crystal & system & method & remark & electronic energy of the fourth transition state relative to the separated reactants (Si-N breaks and H transfer) [kJ/mol] \\
\hline
H$_3$PO$_4$ attack on a SiF$_3$-N(CH$_3$)SiH$_3$ cluster representing SiCN with Si–N bond rupture in aqueous medium & microsolvated by 3 extra waters, 1 mol/L etchant, associative route & ωB97M-V/SMD//B3LYP-D4 & this method missed its lab check; no saddle was found, so a constrained structure stands in for it & -53.1 \\